Computed values

| Compound | Symmetry | Case | Theory | Remark | Result | measured |
|---|---|---|---|---|---|---|
| 8H-zinc(II) sulfide | - | - | hybrid DFT (HSE06) | - | computed E_g^dir 3.393 eV | band gap = 3.83 eV (8H) |
| AlInSc₂N₄ | P2/m | +3.6% uniaxial strain along [100] | mTASK | - | computed energy gap 2.26 eV | - |
| HgHCl | P1 | - | HSE06+D3(BJ) | - | compression modulus 9 GPa | - |
| BiInBa₂O₆ | Fm3̄m | - | B1WC | - | computed E_g^dir 1.046 eV | - |
| CdMg₂Se₂Te | Cmc2₁ | - | hybrid DFT (HSE06) | - | computed energy gap 2.77 eV | - |
| Ti3Co2Cu | P4/mmm | +1.5% biaxial strain in the (001) plane | EAM (force field) | without LO-TO splitting | highest optical phonon frequency at Γ 266 cm^-1 | - |
| ZrSn2Te6 | P-31m | - | rVV10 | - | volume per atom 33.1 Å³/atom | - |
| TiV3Ru4 | Im-3m | - | r2SCAN+SOC | doubtful: the cells may be in different spin or electronic states, so their differences needn't come from the stated change | average DOS within approximately ±0.4 eV of the Fermi level 0.937 states/eV per atom | - |